## Sc(cyclo[CCHCHCHCH])CpCl adsorbed on Al/Sc-terminated Al3Sc(111)
rev-vdW-DF2 results
shortest Sc–Al bond length between adsorbate and surface: 2.79 angstrom
shortest C–Al bond length between adsorbate and surface: 2.17 angstrom
shortest C–Sc bond length between adsorbate and surface: 2.45 angstrom
shortest Cl–Sc bond length between adsorbate and surface: 2.59 angstrom
length of the longest Sc-C bond within the adsorbed species: 2.49 angstrom
d_max(C-C) within the adsorbate: 1.47 angstrom